orthorhombic ordered In0.5Ga0.5Se (No. 44), 2D slab, 2 layers | r²SCAN+D3(BJ) | cleavage energy: 0.26 J/m²
SrAg2Al2 (I4/mmm), (100) surface, 6.5 Å film | HISS | theoretical band gap: 0.00 eV
tetragonal Al5Co2Ni2Pt (No. 123), (110) slab, 4.0 Å film | r²SCAN | theoretical band gap: 0.00 eV
tetragonal AgGaMg2S4 (No. 121) | r²SCAN | hole mass (harmonic mean over directions): 2.006 m_e
monoclinic Pb5SSe3Te (No. 8), (010) slab, 8.7 Å film | r²SCAN | ionization energy: 4.84 eV
trigonal S3Se2Sn4Te3 (No. 156), neutral sulfur vacancy (V_{S}) (site 1 of 3), 36-atom cell, from the pure elements | HSE06+D3(BJ) (remark: doubtful: it includes the strain energy of another functional's geometry) | formation energy: 0.94 eV
trigonal AlIn3N3P (No. 156), (11-20) slab, 8.9 Å film | MS-PBEl | electron affinity: 4.30 eV
trigonal ordered AlTe0.5Se0.5 (No. 156), zinc at the aluminum position (Zn_{Al}) (site 2 of 4), 1 in 16 | mTASK (remark: doubtful: the moment doesn't fit the electron count, so bands are partly filled on this k-mesh) | net spin moment of the cell: 0.784 μB | largest spin moment on one atom: 0.054 μB
rhombohedral CSV2 (No. 166) | GGA-PBEsol | formation energy: -0.79 eV per atom
orthorhombic Hf3InTi (No. 63) | GGA-PBEsol | density of states within about 0.4 eV of the Fermi level: 1.008 states/eV per atom | shear modulus (Hill average): 49.40 GPa | Young's modulus (Hill average): 129.2 GPa | Poisson's ratio (Hill average): 0.308
triclinic BrINbSe2 (No. 2), 2D slab, 2 layers | r²SCAN+D3(BJ) | electron effective mass: 1.11 electron masses
rhombohedral Cr3WZr2 (No. 166) | LDA (remark: doubtful: it includes the strain energy of another functional's geometry) | formation energy: -0.02 eV per atom
Sr4SbBr5 (C2/m), neutral Sr vacancy (next to 4 Br and 2 Sb), 30-atom cell, from the pure elements | r²SCAN+rVV10 (remark: doubtful: it includes the strain energy of another functional's geometry) | formation energy: 4.28 eV
tetragonal Ag2RuV (No. 129), neutral antisite ruthenium on the silver sublattice (Ru_{Ag}) (next to 8 Ag and 4 Ru), 32-atom cell | MS-B86bl | density of states within about 0.4 eV of the Fermi level: 0.580 states/eV per atom
tetragonal Al8ScV4 (No. 139), neutral aluminum vacancy (Vac_{Al}) (12-fold site), 26-atom cell | r²SCAN | mean outward shift of the defect site's first shell of neighbours: -0.028 Å | largest shift of a host atom: 0.102 Å
IrBiO4 (P21/c), (001) surface, 11.0 Å film | r²SCAN+D3(BJ) | theoretical band gap: 0.00 eV